DFT results

At the HSE06 hybrid DFT level, the (11-20) surface plane of CoNi3 (R-3m, no. 166) (t_film = 4.9 Å) shows a density of states within about 0.2 eV of the Fermi level of 0.244 states/eV per atom, a spin polarisation near the Fermi level of 19.22 % and a largest spin moment on one atom of 2.238 μB.

At the r2SCAN meta-GGA level, a (11-20) thin film of SrCu3 (film thickness ~10 Å) (remark: doubtful) shows a density of states within about 0.2 eV of the Fermi level of 0.497 states/eV per atom.

According to r2SCAN+SOC, the (010) surface plane of MgAu3Zn4 (C2/m, no. 12) (t_film = 9.1 Å) has a density of states within about 0.2 eV of the Fermi level of 0.268 states/eV per atom.

According to DFT-LDA, the (110) surface of MgHfPtZn (F-43m) (4.5 Å film) has a density of states within about 0.2 eV of the Fermi level of 0.751 states/eV per atom.

At the HSE12s level, Sc2ZnN (Cmcm, no. 63) shows a density of states within about 0.2 eV of the Fermi level of 0.367 states/eV per atom.

According to DFT (PBEsol), a (001) thin film of La3Ag2Al4 (film thickness ~8 Å, plane indexed on the ordered lattice) has a density of states within about 0.2 eV of the Fermi level of 0.546 states/eV per atom.

At the DFT-LDA level, the (100) surface plane of Ba2InTe4 (P21/m, no. 11) (t_film = 7.8 Å) shows a density of states within about 0.2 eV of the Fermi level of 0.118 states/eV per atom.

At the r2SCAN meta-GGA level, MgAu2ZnAl (P3m1, no. 156) shows a density of states within about 0.2 eV of the Fermi level of 0.241 states/eV per atom.

At the r2SCAN+SOC level, the (001) surface plane of Ag2Te3 (Immm, no. 71) (t_film = 14.9 Å) shows a density of states within about 0.2 eV of the Fermi level of 0.315 states/eV per atom.

At the N12 level, a (001) thin film of CaPd2Sn (film thickness ~11 Å, plane indexed on the ordered lattice) shows a density of states within about 0.2 eV of the Fermi level of 0.397 states/eV per atom.

At the DFT (PBEsol) level, the (001) surface plane of samarium vanadate (I41/a, no. 88) (t_film = 11.3 Å) shows a density of states within about 0.2 eV of the Fermi level of 1.252 states/eV per atom, a spin polarisation near the Fermi level of 100 % and a largest spin moment on one atom of 4.943 μB.

According to DFT-LDA, a (100) thin film of Mo2CoB2 (film thickness ~11 Å) has a density of states within about 0.2 eV of the Fermi level of 0.713 states/eV per atom.

According to r2SCAN meta-GGA, a (11-20) thin film of Ta3TiC4 (roughly 8 Å in thickness, a {110} face of the cubic parent, outermost tantalum substituted with tungsten) has a density of states within about 0.2 eV of the Fermi level of 0.434 states/eV per atom.

According to HSE06 hybrid DFT, fluorite-type AuIn2 has a density of states within about 0.2 eV of the Fermi level of 0.307 states/eV per atom and a mean Fermi velocity of 13.21 10⁵ m/s.

According to DFT (PBEsol), Ta2NbMo5 (I4/mmm) has a density of states within about 0.2 eV of the Fermi level of 0.527 states/eV per atom, a shear modulus (Hill average) of 108.6 GPa, a Young's modulus (Hill average) of 284.9 GPa, an elastic constant C11 of 386.2 GPa, an elastic constant C12 of 212.2 GPa and an elastic constant C13 of 156.7 GPa.

At the HSE06 hybrid DFT level, Nb5Sn (Cmmm, no. 65) shows a density of states within about 0.2 eV of the Fermi level of 0.609 states/eV per atom.